Computed values

Q: What does r²SCAN+rVV10 give for a surface Ge atom (bonded to 3 Si, and to C of the adsorbate; 0.6 Å below the adsorbate-free surface's top heavy atom) beside intact adsorbed CO2 on bare Si0.5Ge0.5(100), with buckled dimers (p(2×2)) (coverage 0.82 per nm²) (remark: one random arrangement of the alloy)?
A: The minimum bond distance r<sub>min</sub>(Ge–Si) is 2.38 Å, the longest Ge–Si bond length is 2.40 Å and the interatomic distance of the Ge-C bond (substrate to adsorbate) is 2.08 Å.